Calculated properties

Calculations on TaV2C2 (R-3m, no. 166) with optB88-vdW yield a density of states within about 0.2 eV of the Fermi level of 0.534 states/eV per atom.
Calculations on BaPdS2O6 (C2/c, no. 15) with SCAN0 yield a calculated band gap of 4.15 eV.
With PBEsol+SOC, we obtain for PtS (P42/mmc, no. 131) a calculated smallest direct gap of 0.289 eV. As measured, it has an optical gap of 0.8 eV (tetragonal, B17, polycrystal).
With HISS, we obtain for Sr2CN2F2 (P-3m1, no. 164) a calculated smallest direct gap of 5.585 eV, a shear modulus (Hill average) of 20.98 GPa, a Young's modulus (Hill average) of 57.04 GPa, an elastic constant C11 of 101.0 GPa, an elastic constant C12 of 42.16 GPa and an elastic constant C13 of 49.89 GPa.
Calculations on In3GaAsBi3 (R3m, no. 160) with PET-OMat-S (machine-learned potential) yield a volume of 35.9 Å³/atom.
With r2SCAN meta-GGA, we obtain for SrZnCuGe2 (I-4m2, no. 119) a resistivity from phonons at 300 K (in the basal plane) of 13.66 μΩ cm, a resistivity from phonons at 300 K (along c) of 18.63 μΩ cm, an electron-phonon coupling constant λ of 0.305 and an electrons' mean free path at 300 K of 13.57 nm.
Calculations on WSi3C4 (Amm2, no. 38) with HSE12s yield a calculated band gap of 0.00 eV.
Calculations on ZnSi3 (P-6m2) with HSE06 hybrid DFT yield a density of states within about 0.2 eV of the Fermi level of 0.340 states/eV per atom and a mean Fermi velocity of 12.12 10⁵ m/s.
With DFT (PBEsol), we obtain for V3Zn6Al2Ga (C2/m, no. 12) (at 2 GPa) a lowest optical phonon at the zone centre (negative if imaginary) of 123.9 cm⁻¹.
With MACE-MPA-0 (machine-learned potential), we obtain for HfTiNbSn (P4mm, no. 99) a shear modulus (Hill average) of 41.38 GPa, a Young's modulus (Hill average) of 111.8 GPa, an elastic constant C11 of 142.5 GPa, an elastic constant C12 of 116.5 GPa, an elastic constant C13 of 95.01 GPa and an elastic constant C33 of 235.6 GPa.
With MACE-MPA-0 (machine-learned potential), we obtain for BaAs2P (C2/m, no. 12) a shear modulus (Hill average) of 15.57 GPa, a Young's modulus (Hill average) of 40.67 GPa, a Poisson's ratio (Hill average) of 0.306, a longitudinal speed of sound in a polycrystal of 3.396 km/s, a transverse speed of sound in a polycrystal of 1.796 km/s and an elastic Debye temperature of 198.3 K.
Calculations on LaYCuZn (F-43m, no. 216) (on the lattice of LaYAgZn) with DFT (PBEsol) (remark: without LO-TO splitting) yield a top optical phonon of 123 cm-1.